Simulation summary

rev-vdW-DF2//r2SCAN+rVV10 predicts that the reaction N-H* + Hf(OtBu)4 → N-Hf(OtBu)3* + tBuOH (Hf(OtBu)4 = tetrakis(tert-butoxo)hafnium) at a full inhibitor layer of acetylacetone (enol) (bound by Hacac + NH2* → C5H7O2* + NH3; 3.4 per nm²), less one molecule per cell, on amorphous Si3N4 with 4.3 NH2 and 4.3 NH per nm² (1.16 nm² cell) (remark: not checked against measurements; a higher saddle may lie on the way; crowded by its periodic images; its edge-sharing tetrahedra may be unusually reactive; one patch of a glass that a learned potential made; the slab has a lower form) has an activation barrier (from the adsorbed state) of 4.16 eV. HSE06-D3(BJ)//r2SCAN+rVV10 with a ωB97M-V cluster correction gives the etch step (*Si)SiHCl2 → *SiH + SiCl2(g) (SiCl2 leaving) on (111)-oriented silicon in which every top surface atom carries one H atom (1.15 nm² slab model) (remark: r2SCAN+rVV10 missed its lab check on barriers) an activation barrier of 2.07 eV, a reverse barrier (from the adsorbed products) of 0.62 eV and an overall barrier (largest rise from any state to a later one, desorption included) of 2.07 eV. rev-vdW-DF2//r2SCAN+rVV10 predicts that the etch step (*O)2Si(OH)2 + HF(g) → (*O)SiF(OH)2 + *OH (HF breaking the Si-O back bond) on α-quartz SiO2(0001) with 9.7 Q2 silanols (OH groups) per nm² (A = 1.44 nm² per surface cell) (remark: r2SCAN+rVV10 missed its lab check on barriers) has an activation barrier (from the adsorbed state) of 1.60 eV, a transition-state energy (relative to the separated reactants) of 1.05 eV and a reverse barrier of 0.94 eV. optB88-vdW//r2SCAN+rVV10 predicts that the reaction Si-H* + MoOCl4 → Si-MoOCl3* + HCl on hydrogen-terminated 4H-SiC(0001) surface with one H bonded to each topmost Si (slab cell with a surface area of 0.98 nm²) (remark: r2SCAN+rVV10 missed its lab check on barriers; a lower path may exist; a spin crossing wasn't calculated; an electron probably moves on adsorption; on the hexagonally stacked one of this polytype's two terraces) has an activation barrier (from the adsorbed state) of 2.57 eV. RPBE//r2SCAN+rVV10 predicts that the reaction PH2* → PH* + H* (decomposition of an adsorbed fragment; the group's H moves to a surface Ge atom that is bonded to its site, and its P atom bonds to a surface Ge atom that is bonded to its site) at neighbouring atoms of two dimers in one row (Ge-PH2 and Ge-H) on Ge(001) 2×1 surface without co-adsorbates (lateral cell area of 2.56 nm²) (remark: r2SCAN+rVV10 missed its lab check on barriers) has an activation barrier of 0.87 eV and a reverse barrier of 0.77 eV. HSE06-D3(BJ)//r2SCAN+rVV10 predicts that the reaction MoOCl3* + H2 → MoHOCl2* + HCl on OH-terminated a-HfO2 (6.7 groups/nm²) with MoOCl4 dissociatively chemisorbed as MoOCl3* + Cl* (slab cell with a surface area of 1.19 nm²) (remark: not checked against measurements; a lower path may exist; one patch of a glass that a learned potential made; the precursor's own reaction is doubtful; the reference surface relaxed to a lower form) has an activation barrier (from the adsorbed state) of 1.21 eV and a transition-state energy (relative to the separated reactants) of 1.17 eV. optB88-vdW//r2SCAN+rVV10 gives the reaction Ru(cymene)(chd) → Ru(cymene)* + chd (Ru(cymene)(chd) = (1,3-cyclohexadiene)(p-cymene)ruthenium) on a-Al2O3 with an OH site density of 7.2 sites/nm² (slab cell with a surface area of 1.11 nm²) (remark: r2SCAN+rVV10 missed its lab check on barriers; a lower path may exist; crowded by its periodic images; includes a surface proton's move; one patch of a glass that a learned potential made; the products lie above the transition state; the saddle may be that of another motion; the slab has a lower form) an activation barrier (from the adsorbed state) of 1.35 eV. ωB97M-V//r2SCAN+rVV10 with a CCSD(T) cluster correction predicts that the reaction BH3(g) → BH2* + H* (dissociative adsorption) at the two atoms of one dimer (bare Ge and bare Ge) on otherwise H-terminated Si(001)-(2×1) (lateral cell area of 2.36 nm²) (remark: r2SCAN+rVV10 missed its lab check on barriers) has an activation barrier (from the adsorbed state) of 0.00 eV, a transition-state energy (relative to the separated reactants) of -1.54 eV and a reverse barrier of 0.15 eV. rev-vdW-DF2//r2SCAN+rVV10 predicts that the reaction HfI4 → HfI3* + I* (with one of the surface's OH pulled off it and onto the Hf in the product's settled form) on model native oxide of Cu: Cu2O(100), bridging OH coverage 5.6 per nm² (slab cell with a surface area of 1.43 nm²) (remark: r2SCAN+rVV10 missed its lab check on barriers; a lower path may exist; includes a rearrangement of the surface; the saddle covers only part of the step) has an activation barrier (from the adsorbed state) of 0.47 eV. RPBE//r2SCAN+rVV10 gives the reaction Hf(NMe2)3* → Hf(NMe2)2* + NMe2* (further dissociation; following Hf(NMe2)4 → Hf(NMe2)3* + NMe2*; the grafted Hf is bonded to one N of the surface) on unpassivated TiN(100) surface (lateral cell area of 1.16 nm²) (remark: not checked against measurements; its electronic state is in doubt) an activation barrier of 1.56 eV.